Computed values

CoFe2Pt (space group P4mm); PBEsol; formation energy -0.09 eV/atom
ordered InSbS1.5Te1.5 (space group Cm); PBE+D3(BJ); mean distance from the In site to its 6 nearest neighbours 2.828 Å